{"formula": "Hf2WTiO8", "sg": "Pm", "xc": "PW91", "density of states within about 0.4 eV of the Fermi level [states/eV per atom]": 0.348, "spin polarisation near the Fermi level [%]": 32.15, "largest spin moment on one atom [μB]": 0.341}
{"formula": "beta-pyrochlore Os₂CsO₆", "xc": "revTPSS", "density of states within about 0.4 eV of the Fermi level [states/eV per atom]": 0.624}
{"formula": "Mo₃TaS₆Se₂", "sg": "Imm2", "case": "-1% [100] uniaxial strain", "xc": "PBE+D3(BJ)", "remark": "doubtful", "density of states within about 0.4 eV of the Fermi level [states/eV per atom]": 0.243}
{"formula": "Ru₆LaLuSi₄", "sg": "P6/mmm", "case": "pressurized to 3 GPa", "xc": "GGA-PBE", "density of states within about 0.4 eV of the Fermi level [states/eV per atom]": 0.794}
{"formula": "Ga₄C", "sg": "R3̄m", "case": "+1% biaxial (0001) strain at constant perpendicular cell length", "xc": "GGA-PBEsol", "density of states within about 0.4 eV of the Fermi level [states/eV per atom]": 0.269}
{"formula": "ZrHfN₂", "sg": "C2", "xc": "GGA-PBEsol", "density of states within about 0.4 eV of the Fermi level [states/eV per atom]": 0.307}
{"formula": "Pt₂CoFe", "sg": "Cmmm", "case": "applied [001]–[010] shear of +4.5%", "xc": "GGA-PBEsol", "density of states within about 0.4 eV of the Fermi level [states/eV per atom]": 0.995, "spin polarisation near the Fermi level [%]": -46.84, "largest spin moment on one atom [μB]": 2.953, "energy relative to the unstrained cell [meV/atom]": 11.62, "shear stress [GPa]": 6.255}
{"formula": "Ti₂ZrN₃", "sg": "Fmmm", "xc": "MS2", "density of states within about 0.4 eV of the Fermi level [states/eV per atom]": 0.376}